Computed values

Q: What does r2SCAN+rVV10 give for tetragonal AlCuIn4Se8 (P-42m)?
A: The shear modulus is 19 GPa and the Young's modulus is 49 GPa.

Task: estimate the HSE06 result for monoclinic calcium monoaluminate (CaAl2O4) (P21/m).
Answer: calculated least direct gap 6.89 eV

Task: estimate the r2SCAN result for cubic AcCaZn2 (Fm-3m).
Answer: ratio of the second-greatest to the greatest of the three principal plasma energies 1, share of sunlight that a flat surface absorbs 36 %, transmittance of daylight through a film 10 nm thick 21 %, plasmonic quality −ε1/ε2 at 300 nm 0.361, reflectance at 300 nm 45 % and contrast of the reflectance between polarisations at 300 nm 0 points

Q: What does r2SCAN give for Sc4Ir2Pd (I4/mmm)?
A: The formation energy is -0.9 eV/atom.

Task: estimate the r2SCAN result for a (20-21)-oriented hexagonal CaCdSn surface (P-62m).
Answer: surface energy 0.8 J/m2

Q: What does r2SCAN give for a (001)-oriented monoclinic LaMgO6SrTa surface (P21)?
A: The surface energy is 1.4 J/m2.

Q: What does HSE06 give for orthorhombic LaRhSe3 (Pnma)?
A: The calculated least direct gap is 0.71 eV.

Task: estimate the HSE06 result for orthorhombic INZn2 (Pnma).
Answer: lattice thermal conductivity along a at 300 K by the Boltzmann equation in HSE06 1.56 W/(m K), lattice thermal conductivity along b at 300 K by the Boltzmann equation in HSE06 1.93 W/(m K), lattice thermal conductivity along c at 300 K by the Boltzmann equation in HSE06 1.43 W/(m K), free path beyond which half of the heat is carried at 300 K by the Boltzmann equation in HSE06 6.5 nm, mean lattice thermal conductivity with one isotope of each element at 300 K by the Boltzmann equation in HSE06 1.78 W/(m K) and share of the heat-carrying phonons' scattering that is by four-phonon collisions at 300 K by the Boltzmann equation in HSE06 32.4 %

Task: estimate the Boltzmann equation in r2SCAN result for ZrSiO4 (I41/amd).
Answer: share of the lattice thermal conductivity that is tunnelling between modes at 300 K by the Boltzmann equation in r2SCAN 1.68 %, ratio of the best direction's lattice thermal conductivity to the worst's at 300 K by the Boltzmann equation in r2SCAN 1.19, lattice thermal conductivity in its worst direction at 300 K by the Boltzmann equation in r2SCAN 20.21 W/(m K), mean width of the phonons, as a share of their frequency, at 300 K by the Boltzmann equation in r2SCAN 0.89 % and mean lattice thermal conductivity in r2SCAN at 300 K 21.52 W/(m K)
When it is measured, the thermal conductivity is 6 W/(m K) (zircon).

Q: What does BSE on r2SCAN give for rhombohedral O6Y3Zr (R-3)?
A: The linear dichroism of the O K edge is 0.57 Mb and the depth of the O K edge's first peak under the conduction band by the Bethe-Salpeter equation is 0.5 eV.

Q: What does r2SCAN+U give for triclinic AlO8W3 (P-1)?
A: The bulk modulus is 224 GPa.

Q: What does r2SCAN give for tetragonal Ag2P2Si (I-42d)?
A: The formation energy is -0.1 eV/atom.